First-principles data

Task: estimate the DFT-r2SCAN result for Rh diffusing by the vacancy mechanism in RuSi (Pm-3m) (replacing ruthenium, with a ruthenium-site vacancy as its partner).
Answer: net atomic charge of Rh from Bader analysis, lowest-energy state -0.96 e, μ(Rh) in the lowest-energy state 0 Bohr magnetons, ΔV_rel (ground state) -4.7 Å³, minimum Rh-Si distance in the ground state 2.51 angstrom and minimum Rh-Ru distance in the ground state 2.89 angstrom

Task: estimate the r2SCAN on r2SCAN+rVV10 geometries result for a surface Rh atom (bonded to H and 9 Rh; level with the adsorbate-free surface's top heavy atom; one of 2 alike) beside reacted MeSH (split into CH3S (on Rh) and H (on Rh)) on bare Rh(111) (coverage 1.01 per nm²) (remark: other products may be lower).
Answer: ground-state partial charge on Rh from Bader analysis -0.02 e and final-state partial charge on Rh from Bader analysis, including the charge of the core hole -0.14 e

Task: estimate the DFT-r2SCAN result for Rh migration by the vacancy mechanism in Ni2Si (Pnma) (on Ni's site, paired with a vacancy of Ni, axes b < a < c).
Answer: net atomic charge of Rh from Bader analysis, lowest-energy state -0.72 e, μ(Rh) in the lowest-energy state 0 Bohr magnetons, ΔV_rel (ground state) 0.6 Å³, minimum Rh-Si distance in the ground state 2.35 angstrom and minimum Rh-Ni distance in the ground state 2.62 angstrom

Task: estimate the DFT-r2SCAN result for Rh diffusing by the vacancy mechanism in AlIr (Pm-3m) (replacing iridium, with an iridium-site vacancy as its partner).
Answer: Q_B(Rh, TS) from Bader charge analysis -1.93 e, local magnetic moment on Rh in the transition state 0 Bohr magnetons, transition-state relaxation volume 1.9 Å³, minimum Rh-Al distance at the transition state 2.32 angstrom and minimum Rh-Ir distance at the transition state 2.91 angstrom

Q: What does DFT-r2SCAN give for Rh diffusing by the vacancy mechanism in Al3Ni2 (P-3m1) (replacing aluminum, with an aluminum-site vacancy as its partner) (remark: in the lowest pair an atom of Ni has filled the Al vacancy and left its own site empty)?
A: The net atomic charge of Rh from Bader analysis, lowest-energy state is -1.68 e, the μ(Rh) in the lowest-energy state is 0 Bohr magnetons, the ΔV_rel (ground state) is -8.8 Å³, the minimum Rh-Ni distance in the ground state is 2.51 angstrom and the minimum Rh-Al distance in the ground state is 2.52 angstrom.

Task: estimate the DFT-r2SCAN result for Rh migration by the vacancy mechanism in HfC (Fm-3m) (on Hf's site, paired with a vacancy of Hf).
Answer: Q_B(Rh, TS) from Bader charge analysis 0.18 e, local magnetic moment on Rh in the transition state 0 Bohr magnetons, transition-state relaxation volume -1.1 Å³ and minimum Rh-C distance at the transition state 2.21 angstrom

Task: estimate the DFT-r2SCAN result for interstitial Rh in amorphous Ta3N5 (q = +3, mean over supercells) (remark: a learned potential made the glass; charge or spin leaves the guest in some cells).
Answer: Bader charge of Rh at the transition state of migration 0.63 e, net spin moment at the transition state of migration 0.0 Bohr magnetons, NN distance of Rh (migration transition state, TS) 1.94 angstrom and saddle-point strain energy of the amorphous network during migration 3.66 eV

Q: What does DFT-r2SCAN give for Rh diffusing by the vacancy mechanism in Ni3Si (Pm-3m) (replacing nickel, with a nickel-site vacancy as its partner)?
A: The Q_B(Rh, TS) from Bader charge analysis is -0.61 e, the local magnetic moment on Rh in the transition state is 0.08 Bohr magnetons, the transition-state relaxation volume is 3.5 Å³, the minimum Rh-Si distance at the transition state is 2.47 angstrom and the minimum Rh-Ni distance at the transition state is 2.47 angstrom.

Task: estimate the DFT-r2SCAN result for Rh diffusing by the vacancy mechanism in TiRu (Pm-3m) (replacing ruthenium, with a ruthenium-site vacancy as its partner).
Answer: net atomic charge of Rh from Bader analysis, lowest-energy state -1.70 e, μ(Rh) in the lowest-energy state 0 Bohr magnetons, ΔV_rel (ground state) -3.2 Å³, minimum Rh-Ti distance in the ground state 2.66 angstrom and minimum Rh-Ru distance in the ground state 3.05 angstrom